CrFeNi₂ (Pmmm), +1.6% biaxial strain in the (001) plane / SevenNet-l3i5 (machine-learned potential) / energy relative to the unstrained cell: 6.214 meV/atom / mean in-plane stress, positive in tension: 5.619 GPa